Calculated properties

Q: What does detailed balance with unit sticking on rev-vdW-DF2 give for CH4 adsorbed on Ru(10-15) (remark: this method missed its lab check on binding energies)?
A: The log10(kd/s⁻¹) for desorption at 200 °C is 10.8, the log10(kd/s⁻¹) for desorption at 300 °C is 11.3 and the log10(kd/s⁻¹) for desorption at 400 °C is 11.5.

Task: estimate the DFT (r2SCAN) result for a Ga atom (bonded to 5 O; 3.24 Å from the defect) at interstitial H (charge -1; as a hydroxyl; nearest metals Ga at 2.4 Å, Ga at 2.4 Å, Zn at 2.5 Å, In at 3.1 Å and In at 3.2 Å) in amorphous phase of InGaZnO4 (3 K/ps quench) (remark: such values missed their lab check; a learned potential made the glass; metals trap two of the electrons, and in HSE06 such forms are almost never as stable as charge +1; includes a lasting rearrangement of the glass).
Answer: ⁷¹Ga quadrupolar coupling constant C_Q 20.1 MHz and asymmetry parameter η of the electric field gradient tensor 0.82

Task: estimate the scalar-relativistic CCSD(T) result for an isolated pair of neutral La and W atoms (lowest electronic state found, relative to the separate atoms) (remark: not checked against measurements; lacks spin-orbit coupling, which matters here).
Answer: energy relative to the separated atoms at R = 1.1 Å 196.1 eV, energy relative to the separated atoms at R = 1.2 Å 124.6 eV, energy relative to the separated atoms at R = 1.3 Å 78.99 eV, energy relative to the separated atoms at R = 1.4 Å 49.14 eV, energy relative to the separated atoms at R = 1.5 Å 29.65 eV and energy relative to the separated atoms at R = 1.6 Å 17.03 eV

Task: estimate the rev-vdW-DF2 result for the reaction CNH* → NH* + C* on Ni/Si-terminated NiSi(010) (axes b < a < c) (remark: this method missed its lab check).
Answer: transition-state energy relative to the adsorbed reactant 1.09 eV

Task: estimate the transition-state theory on optB88-vdW//r2SCAN+rVV10 result for the reaction O-H* + CoCp(CO)2 → O-Co(CO)2* + CpH (CoCp(CO)2 = dicarbonyl(cyclopentadienyl)cobalt) on Cu2O(100) with 5.6 bridging OH per nm² (a model of copper's native oxide) (1.43 nm² cell, gas at 10 Pa) (remark: r2SCAN+rVV10 missed its lab check on sticking probabilities; its electronic state is in doubt; with estimated vibrations).
Answer: log10 of the rate constant from the adsorbed state in s⁻¹ at 250 °C -1.7

Task: estimate the RPA@PBEsol//r2SCAN+rVV10 result for adsorbed MoOCl4 on a dried amorphous SiO2 surface having strained, exposed Si atoms and 1.4 free OH groups per nm² (associative (non-dissociative) adsorption at 0.69 nm⁻²) (remark: not checked against measurements; one small patch, and a learned potential made the glass; the surface is metastable, as it has a lower form; at best metastable, as a reacted form is lower in r2SCAN+rVV10).
Answer: adsorption energy (negative if bound) -0.68 eV

Q: What does hybrid DFT (HSE06) give for aluminum-site zirconium in α-aluminum(III) oxide (space group No. 167) (charge 0, spin 1/2, about C1 symmetry, nucleus: Al with 6 O at 1.84 to 2.01 Å, 3.5 Å from the atom with the most spin)?
A: The ²⁷Al quadrupolar coupling constant is -6.05 MHz, the ηQ is 0.32, the site spin magnetisation (Voronoi-cell integration) is 0.005 electrons, the atomic s spin population ρs (PAW sphere) is 0.003 electrons, the p-orbital spin population in the atom's PAW sphere is 0.002 electrons and the d contribution to the site's PAW-sphere spin magnetisation is 0.001 electrons.

Task: estimate the r2SCAN+rVV10 result for Ir_n (n = 3) on bare rutile-phase TiO2(110) (lowest-energy non-flat-lying structure) (remark: depends on the slab's thickness).
Answer: shortest Ir-Ir bond length in the cluster 2.38 Å, nearest-neighbour distance to surface O 2.08 Å, net Bader charge of the cluster 0.47 e, total Hirshfeld spin moment of the cluster 2.9 Bohr magnetons and adhesion energy relative to the free cluster frozen in its supported geometry (positive = bound) 5.41 eV

Q: What does HSE06 on r2SCAN geometries give for an O atom (neighbours Zn at 1.95 Å (which has 4 O), In at 2.04 Å (4 O), In at 2.11 Å (6 O); 3.3 Å from the defect) at an O vacancy (charge +1; the missing O was bonded to 2 In and 1 Ga; nearest metals Ga at 1.8 Å, In at 2.0 Å, In at 2.9 Å, In at 3.3 Å and Zn at 3.3 Å) in amorphous InGaZnO_x (In/Ga/Zn molar ratio 3/1/1) (remark: not checked against measurements; a learned potential made the glass; this form is never the stable one in HSE06)?
A: The isotropic ¹⁷O hyperfine constant a_iso is -36.9 MHz, the smallest-magnitude principal value of the ¹⁷O hyperfine tensor is -28.5 MHz, the ¹⁷O hyperfine tensor eigenvalue of second-largest magnitude is -28.6 MHz and the largest-magnitude principal component of the oxygen-17 hyperfine interaction is -53.5 MHz.

Task: estimate the rev-vdW-DF2 result for indium atom replacing gallium in a free-standing GaSe monolayer (remark: a lower bound, as the guest's own compounds aren't counted; not checked against measurements).
Answer: formation energy of the neutral defect (Ga-rich, In from solid In) 0.27 eV and formation energy of the neutral defect (Se-rich, In from solid In) -0.79 eV

Q: What does optB88-vdW//r2SCAN+rVV10 give for an inhibitor layer of HCOOH (bound by HCOOH → CHO2* + ½ H2) on clean (110) surface of molybdenum (supercell area of 1.54 nm²) (remark: r2SCAN+rVV10 missed its lab check on layers' densities and losses; the full layer is bonded otherwise than a lone molecule)?
A: The reaction energy per added molecule from 6.5 to 7.2 per nm² is -2.08 eV.

Q: What does RPBE give for fluorine at the coincidence-lattice interface of copper (111) with the (0001) face of β-phase Si3N4 (0.50 nm² of interface per solute atom, surface cell ratio 9:1, relative rotation 0°, residual Si3N4 strain -0.3% / -0.3%) (remark: the same calculation in r2SCAN missed its lab check; an idealized interface, with no sites tried inside the Si3N4; the conductor would break within itself first; the fracture surfaces are metastable)?
A: The Rice-Wang change in work of separation per solute atom, solute on the Cu fracture surface (negative if embrittling) is 0.07 eV.

Q: What does DFT-PBEsol give for titanium-site zinc in rock-salt titanium(III) nitride (remark: not checked against measurements)?
A: The hydrostatic strain-induced shift in formation energy at ΔV/V = -1.5% is 26 meV, the hydrostatic strain-induced shift in formation energy at ΔV/V = +1.5% is -28 meV, the formation energy relative to the unstrained crystal at -2% biaxial strain in the (001) plane is 34 meV, the formation energy relative to the unstrained crystal at +2% biaxial strain in the (001) plane is -79 meV, the strain-induced shift in formation energy, uniaxial stress along [100], ε = -1% is 9 meV and the strain-induced shift in formation energy, uniaxial stress along [100], ε = +1% is -15 meV.

Task: estimate the r2SCAN+rVV10//rev-vdW-DF2 result for the reaction CO2* → CO* + O* on Ir(111) precovered with 5.8 CO per nm² (A = 1.03 nm²) (remark: not checked against measurements).
Answer: reaction energy with each species adsorbed separately -0.69 eV

Task: estimate the RPBE//rev-vdW-DF2 result for AlF3* → AlF2* + F* on Al/Rh-terminated RhAl(110).
Answer: transition-state energy relative to the adsorbed reactant 0.62 eV and transition-state level on the energy profile, with the gas-phase reactant as zero -0.73 eV

Task: estimate the DFT (r2SCAN) result for Si at the coincidence interface of Mo(110) with Si-terminated 3C-SiC(111) (one solute atom per 0.84 nm², matched at 6:5 surface cells, rotated by 19.5°, SiC strained by 2.3% and 0.2%) (remark: not checked against measurements; an idealized interface, with no sites tried inside the SiC).
Answer: ΔE_seg (free surface) for a solute moving from a bulk Mo substitutional site onto the Mo fracture surface, negative if bound -1.55 eV